First-principles data

crystal, functional, remark, result, measured
a-ZrO₂–AlSr interface, r2SCAN meta-GGA, a learned potential made the glass; this method failed a lab check: effective work function on HfO₂, EWF 3.482 eV, -
monoclinic Nb₂Se(100) on C15 YPt₂(110), r2SCAN+rVV10, -, ideal work of separation (W_sep) 2.28 J/m^2; minimum distance across the interface d_min 2.47 Å; Φ(Nb₂Se) − Φ(YPt₂) -0.38 eV, -
L12 NbRh₃(100) on kesterite Cu₂ZnSnS₄(100), r2SCAN+rVV10, -, minimum distance across the interface d_min 2.26 Å; interface dipole -0.25 eV, -
hexagonal WC(11-20) on rhombohedral Ga₂O₃(0001), r2SCAN+rVV10, this method failed a lab check: work of separation, ideal work of separation (W_sep) 2.05 J/m^2, -
R-3m BaTiF6(01-12) on R3m GeTe(11-20), r2SCAN+rVV10, -, ideal work of separation (W_sep) 0.24 J/m^2; minimum distance across the interface d_min 2.33 Å; interface dipole -0.01 eV, -
GaAs0.9375Sb0.0625/In0.375Al0.25Ga0.375As on In0.125Al0.875As(001), HSE06 + spin-orbit coupling, -, conduction band offset Ec(In₀.₃₇₅Al₀.₂₅Ga₀.₃₇₅As) − Ec(GaAs₀.₉₃₇₅Sb₀.₀₆₂₅) 0.014 eV; valence band offset Ev(GaAs₀.₉₃₇₅Sb₀.₀₆₂₅) − Ev(In₀.₃₇₅Al₀.₂₅Ga₀.₃₇₅As) 0.140 eV; calculated energy gap of GaAs₀.₉₃₇₅Sb₀.₀₆₂₅ 1.021 eV; calculated energy gap of In₀.₃₇₅Al₀.₂₅Ga₀.₃₇₅As 1.175 eV, -
ZrGe2 on BeTe(110), r2SCAN with HSE06 band edges, this method failed a lab check: a barrier's change between two contacts on one III–V crystal; this method failed a lab check: a barrier's change between two nitrides or other such compounds on Si or Ge, Schottky barrier Φn 1.69 eV; Schottky barrier Φp 0.72 eV, -
Cu(001)/ZrO₂(110) (polar orthorhombic hafnia structure) interface, r2SCAN+rVV10, this method failed a lab check: a work of adhesion's change between two substrates, separation work 1.51 J/m^2; adhesion work (no more than twice the surface energy of the metal) 1.51 J/m^2; equilibrium contact angle 105 degrees, Cu on ZrO2: work of adhesion 0.65 J/m² (liquid metal)